Simulation summary

crystal  symmetry  functional  result
rhombohedral MnNa3O8Rh3  R-3m  r2SCAN+U shifted to the HSE06 gap  refractive index at 589 nm (across c) 2.65; refractive index at 589 nm (along c) 2.12
monoclinic Ag3Ge4Te8  C2/m  r2SCAN+rVV10  states at Fermi level with spin-orbit coupling 0.47 per eV per atom
V4Pd5Pt4  I4/m  r2SCAN meta-GGA  mean spins with what they induce (V) 1.68 μB
orthorhombic CuIrSr  Imma  r2SCAN meta-GGA  permittivity at 633 nm (ε1) -1.8; permittivity at 633 nm (ε2) 21
Sr2Pd3As3  Immm  r2SCAN meta-GGA  mean interband ε2 from 800 to 2500 nm 21
monoclinic Ga4Ir2La3  C2/m  r2SCAN meta-GGA  mean Bader basin volume (La) 23.1 Å³; mean Bader basin volume (Ir) 25.2 Å³; mean Bader basin volume (Ga) 20.5 Å³
RbCuCl3  C2/c  r2SCAN+U  largest spin moment within a sphere 0.59 μB; best other order less best altermagnet -6.1 meV per magnetic atom
monoclinic Cl6InNa5  C2/m  r2SCAN+rVV10  mean electron effective mass 0.88 electron masses
SrLa4Au5  P4/mmm  r2SCAN meta-GGA  mean Bader basin volume (Sr) 20.3 Å³; mean Bader basin volume (La) 22.6 Å³; mean Bader basin volume (Au) 32.1 Å³
rruffite (Ca2Cu(AsO4)2·2H2O)  -  r2SCAN meta-GGA  mean electron effective mass 16.00 electron masses
hexagonal B9Ba3O18Sc  P6_3/m  r2SCAN meta-GGA  gap slope with pressure -4.2 meV/GPa; computed gap slope with log volume 0.22 eV; computed least direct gap slope with log volume 0.21 eV; hydrostatic bulk modulus 53.8 GPa
orthorhombic In3PdSr4  Pmm2  r2SCAN meta-GGA  unscreened plasma energy of free electrons 3.09 eV; least unscreened plasma energy over polarisations 1.46 eV; lowest plasmon 9.96 eV; plasmonic quality −ε1/ε2 at 633 nm 0.62; sunlight absorbed by an opaque piece 43 %; daylight through a 10 nm film 42 %
monoclinic AgCoF4  P2_1/c  r2SCAN+U  electrons per atom (filled shells, Ag 4d) 9.8; band centre from the valence band top (filled shells, Ag 4d) -1.10 eV; electrons per atom (filled shells, Co 3d) 6.7; band centre from the valence band top (filled shells, Co 3d) -5.65 eV; electrons per atom (filled shells, F 2p) 5.7; band centre from the valence band top (filled shells, F 2p) -4.24 eV
tetragonal F7KMn2Rb2  I4/mmm  r2SCAN+U  nearest neighbours (Mn–F) 2.10 Å; nearest neighbours (Rb–F) 2.79 Å; nearest neighbours (K–F) 2.94 Å
tetragonal FMgSbSr  P4/nmm  HSE06 hybrid DFT  computed least direct gap 1.71 eV; computed band gap with spin-orbit coupling 1.50 eV; computed least direct gap with spin-orbit coupling 1.50 eV
Sr2Au3Zn4In  P-4m2  r2SCAN meta-GGA  volume 21.6 Å³ per atom
orthorhombic F3ISn2  Cmcm  r2SCAN + spin-orbit coupling  valence spin splitting 0.00 meV; valence spin splitting coefficient α 0.00 eV Å; conduction spin splitting 0.00 meV; conduction spin splitting coefficient α 0.00 eV Å
CrV2S6  P2/c  HSE06 hybrid DFT  computed least direct gap 0.76 eV
orthorhombic Au5Cs3O2Rb4  Immm  r2SCAN meta-GGA  mean Bader basin volume (Cs) 36.3 Å³; mean Bader basin volume (Rb) 28.3 Å³; mean Bader basin volume (Au) 43.1 Å³; mean Bader basin volume (O) 15.9 Å³
orthorhombic GaMo3Ti4  Pmmm  r2SCAN meta-GGA  nearest neighbours (Ti–Mo) 2.62 Å; nearest neighbours (Ti–Ga) 2.77 Å
trigonal AcAlO6Pu  P312  r2SCAN+U  other spins edge below the valence band top 0.54 eV; other spins edge above the conduction band bottom 0.74 eV
orthorhombic AgGaScSn  Pmmm  r2SCAN meta-GGA  field gradient Vzz (Sc) -0.18 ×10²¹ V/m²; field gradient's asymmetry (Sc) 0.56; quadrupole coupling size (Sc) 0.983 MHz; highest NQR line (Sc) 0.204 MHz; field gradient Vzz (Ag) 1.92 ×10²¹ V/m²; field gradient's asymmetry (Ag) 0.36
tetragonal Cu2Hf2In2NiPd  P-4m2  r2SCAN meta-GGA  bulk modulus 148 GPa
tetragonal AsBi3Pd4Sr2  P-4m2  r2SCAN meta-GGA  states at the Fermi level per eV per atom of its element (Sr 4d) 0.37; states at the Fermi level per eV per atom of its element (Pd 4d) 0.31; states at the Fermi level per eV per atom of its element (Bi 6s) 0.032; states at the Fermi level per eV per atom of its element (Bi 6p) 0.58; states at the Fermi level per eV per atom of its element (As 4s) 0.092; states at the Fermi level per eV per atom of its element (As 4p) 0.41